Calculated properties

Compound  Symmetry  Case  Theory  Remark  Computed band gap [eV]  measured
orthorhombic SnInAuZr  Pmmm, no. 47  -  LDA  -  0.00  -
Sb3GaSe2S2Te2  Cm  -  HSE06+D3(BJ)  -  1.06  -
rhombohedral Zn3Mg2S3Te2  R3m, no. 160  +2% uniaxial strain along [1-100]  HSE06  -  1.48  -
CdHgO2  Pmmn  -  HSE06+D3(BJ)  -  0.00  -
Hf3Si4C7  R3m  on the lattice of Ti3Si4C7  PBEsol  -  0.68  -
tetragonal strontium metatantalate  P4/mmm, no. 123  -  evGW0@PBEsol  -  3.84  SrTa2O6 (orthorhombic, Pnma): band gap = 4.4 eV
Be3Hg3S4Se2  P3m1  -  B3PW91  -  0.89  -
rhombohedral Al4MgAs4Se  R3m, no. 160  -  M06-SX  -  2.08  -
tetragonal silver indium sulfide  P-4m2, no. 115  -  evGW0@r²SCAN  -  1.28  AgInS2 (chalcopyrite, I-42d): band gap = 1.9 eV (direct, at unspecified low temperature, electroreflectance)
cubic ZnSc3O  Pm-3m, no. 221  -  HSE06  -  0.00  -
tetragonal Ag5ScSi  P4/mmm, no. 123  -  HISS  -  0.00  -
rhombohedral Sr2SbBr  R-3m, no. 166  -  GLLB-SC  -  2.60  -
rhombohedral Ga2Al3P2Bi3  R3m, no. 160  -  PBEsol0  -  0.62  -
IrPd3Cu4  P4/mmm  -  WC  -  0.00  -
AlN  Fm-3m  at 20 GPa  HSE06  -  6.59  AlN (P63mc) at ambient pressure: band gap = 6.02 eV (298 K, direct)
monoclinic lead dioxide  C2/m, no. 12  +3% uniaxial strain along [010], other dimensions held  HSE06  doubtful  0.59  unstrained PbO2 (β, P42/mnm): optical gap = 1.7 eV